DFT results

| formula | symmetry | functional | result |
|---|---|---|---|
| CoNiLa2O6 | R-3, rhombohedral | HSE | calculated band-gap energy 1.74 eV |
| CuBeP | P4/nmm | r²SCAN | calculated density 4.67 g/cc; DOS at EF 0.107 per eV per atom |